Simulation summary

Within r2SCAN+rVV10, Ba2MnZrS5 in Cmc21 is found to have a dE_g/dP of -52.3 meV/GPa, a computed hydrostatic deformation potential of the gap (dE_g/dlnV) of 2.56 eV, a computed direct band gap deformation potential ∂E<sub>g</sub>,dir/∂ln V of 2.66 eV, a log-log slope of magnetic moment versus volume of 0.09 and a bulk modulus under hydrostatic loading of 48.9 GPa.

Within DFT-HSE06, triclinic Ag<sub>2</sub>ZnAuCl<sub>6</sub> in P1 is found to have a computed smallest direct gap of 1.74 eV and a computed SOC-corrected band gap of 1.67 eV.

Within DFT-r2SCAN, rhombohedral VNiRh<sub>2</sub> in R-3m is found to have a NN Ni–Rh separation of 2.55 Å and a NN V–Rh separation of 2.55 Å.

orthorhombic Rh<sub>2</sub>SnSb in Pmn2<sub>1</sub> was studied in DFT-r2SCAN, where its mean Bader basin volume V<sub>Bader</sub> of Rh equals 18.3 Å^3, its mean Bader basin volume V<sub>Bader</sub> of Sn equals 18.0 Å^3 and its mean Bader basin volume V<sub>Bader</sub> of Sb equals 19.4 Å^3.

Ti3TcZn2 intermetallic in P4/mmm, no. 123 was studied in DFT-r2SCAN, where its Bader partial charge averaged over Ti sites equals 1.21 e, its Bader partial charge averaged over Tc sites equals -1.54 e and its Bader partial charge averaged over Zn sites equals -1.04 e.

YMgPtAg in F-43m was studied in DFT-r2SCAN, where its CIELAB lightness L* equals 79, its a* value equals 5, its b* equals 26 and its colour coordinate C* (CIELAB) equals 26.

monoclinic Y<sub>2</sub>Si<sub>2</sub>O<sub>7</sub> in P2<sub>1</sub>/m was studied in DFT-HSE06, where its computed energy gap equals 7.07 eV.

Within r2SCAN+U+rVV10, serpentine Ni<sub>3</sub>Ge<sub>2</sub>O<sub>5</sub>(OH)<sub>4</sub> in P31m is found to have a shear modulus of 27.3 GPa, an E of 72.4 GPa, a Poisson ratio of 0.32, a crystal density of 4.25 g/cm^3, a bulk modulus under hydrostatic loading of 67.4 GPa and an A^U of 4.9.